Calculated properties

Mo(110) with one threefold-site O atom per two top-layer Mo atoms (2×1 periodicity), surface Mo atom (bonded to O and 10 Mo, and to N of the adsorbate; 1.0 Å below the adsorbate-free surface's top heavy atom) beside intact adsorbed Ti(NMe2)4, adsorption density 0.89 nm⁻² / r2SCAN+rVV10 (remark: at best metastable, as a reacted form is lower) / length of the Mo–O bond: 2.09 Å / min. Mo-Mo bond distance: 2.58 Å / maximum Mo–Mo bond length: 3.33 Å / Mo–N(ads) bond length: 2.35 Å